crystal & case & method & remark & result \\
\hline
bare CoSi2(111), ending in a Si-Co-Si trilayer & surface Co atom (bonded to 7 Si, and to C of the adsorbate; 0.3 Å below the adsorbate-free surface's top heavy atom) beside reacted W(CO)6 (split into C5O5W (on Co and Si) and CO (on Co)), coverage 0.91 per nm² & r2SCAN ΔSCF on r2SCAN+rVV10 geometries & its lab check passed, but had no case like this; other products may be lower & Co 2p3/2 CLS relative to the substrate component 0.54 eV; initial-state component of the Co 2p3/2 binding energy shift with respect to the substrate line 0.63 eV; final-state relaxation term in BE(Co 2p3/2) − BE(substrate Co 2p3/2) -0.09 eV \\
clean (0001) surface of cobalt & surface Co atom (bonded to H and 9 Co; level with the adsorbate-free surface's top heavy atom; one of 2 alike) beside reacted Si2H6 (split into H4Si2 (on Co) and 2 × H (on Co)), adsorbate coverage of 1.19 per nm² & PBEsol ΔSCF on r2SCAN+rVV10 geometries & its lab check passed, but had no case like this; other products may be lower; about the mean of a spin-split line & Co 2p3/2 CLS relative to the substrate component -0.17 eV \\